Calculated properties

Formula, Space group, Case, Theory, Remark, Workfunction [eV]
HfNbTi₂O₈ (100), "Cmmm, #65", 9.9 Å thick, AM05, doubtful, 4.25